Computed values

Within r2SCAN, Ni3Cu [I4/mmm] is found to have an average Ni Bader charge of -0.01 e and an average Cu Bader charge of 0.03 e.
Within HSE06, TlCdVBr6 [C2] is found to have a computed band gap of 2.11 eV.
Within r2SCAN, the sodium cerium silver sulfide NaCe2Ag3S6 [C2/m, #12] is found to have a ΔEf of -1.22 eV/atom.
Within r2SCAN, the sodium erbium plutonium sulfide Na3Er2PuS6 [C2/m, #12] is found to have a density-of-states mass of conduction electrons of 18 m_0, an effective conduction band density of states (300 K) of 1.9e+21 cm^-3, an energy difference from the first conduction band to the next with the same spin of 0.06 eV, a mh* (DOS) of 22 m_0, an effective density of states in the valence band at 300 K of 2.7e+21 cm^-3 and a spacing between the uppermost valence band and the next one of like spin of 0.13 eV.
Within r2SCAN, the 119Sn Mössbauer spectrum of La5Sn3 intermetallic [I4/mcm, #140] is found to have an average isomer shift relative to CaSnO3 or SnO2 of 1.87 mm/s.
the nickel aluminum germanide Ni4Al3Ge [R3, #146] was studied in r2SCAN, where its modulus of the germanium nuclear quadrupole coupling e²Qq/h equals 33.8 MHz and its position of the highest-frequency peak in the germanium NQR spectrum equals 5.64 MHz.
PtZn2 intermetallic [Pnma, #62] was studied in r2SCAN, where its absorptive part of the interband relative permittivity at 0.5 eV equals 40, its absorptive part of the interband relative permittivity at 0.75 eV equals 53, its absorptive part of the interband relative permittivity at 1 eV equals 40, its absorptive part of the interband relative permittivity at 1.25 eV equals 30, its absorptive part of the interband relative permittivity at 1.5 eV equals 31 and its absorptive part of the interband relative permittivity at 2 eV equals 15.
Within r2SCAN, KSb(PO4)2 [R-3, #148] is found to have a 15 component of the elastic stiffness tensor in Voigt notation of 1.1 GPa.
Within r2SCAN+U, the radium cobalt fluoride RaCoF6 [C2/m, #12] is found to have an E_above_hull of 0.0 meV/atom, a D_calc of 5.77 g/cm³ and a DFT+SOC formation energy of -2.772 eV/atom.
KV2AsO8 [C2/m] was studied in r2SCAN shifted to the HSE06 gap, where its n (λ = 589 nm, E nearly ⊥ bc) equals 1.91, its refractive index at 589 nm for light polarized along b equals 1.92 and its principal index of refraction at λ = 589 nm with vibration direction 3° from c equals 2.01.
Within r2SCAN+rVV10, NH4Cl (ammonium chloride) [P63mc, #186] is found to have an average electron effective mass of 0.57 m_0.
Within r2SCAN, the scandium hafnium nitride ScHf6N8 [Fm-3m, #225] is found to have a plasma frequency ωp of 5.43 eV, a r.m.s. Fermi speed of 10.1 ×10⁵ m/s and a λ × ρ0 of 17.6 ×10⁻¹⁶ Ω m².